DFT results

According to r2SCAN+rVV10, LuBiB15C11N15H26Te3 (P1) has a cell volume per atom of 10.2 A^3/atom.